## YRhGa (Pnma), (101) surface, ending in YRh over Y
r2SCAN results
surface energy σ: 1.32 J/m^2

## Sc7C5 (C2/m), (001) surface, ending in half a plane of C over Sc
r2SCAN results
surface energy σ: 1.51 J/m^2

## palmierite-type V2Ba3O8, (01-12)-oriented surface, top layer O, then Ba
r2SCAN results
surface energy σ: 0.72 J/m^2

## L12 InNi3, (111)-oriented surface, top layer InNi3, then InNi3
r2SCAN results
surface energy σ: 1.44 J/m^2

## RuPr3I3 (P2_1/m), (10-1)-oriented surface, top layer 2 I, then 2 Pr
r2SCAN+rVV10 results
surface energy σ: 0.33 J/m^2

## Sc5Ge2Te2 (Cmce), (110)-oriented surface, top layer a half-occupied layer of Sc, then Sc and Ge
r2SCAN results
surface energy σ: 1.04 J/m^2

## SnAuY (P6_3mc), (10-10)-oriented surface, top layer AuSn, then 2 Y
r2SCAN results
surface energy σ: 1.39 J/m^2

## Pd2CaAs2 (I4/mmm), (101)-oriented surface, top layer a half-occupied layer of Ca, then Pd
r2SCAN results
surface energy σ: 0.81 J/m^2